DFT results

According to r²SCAN, Ni6Si2Ge [P-6] (at 20 GPa) has a DOS near EF (about ±0.2 eV) of 0.365 states/eV per atom. At the optB88-vdW level, 2H-niobium diselenide (-0.5% biaxial strain in the (0001) plane) shows a DOS near EF (about ±0.2 eV) of 0.907 states/eV per atom.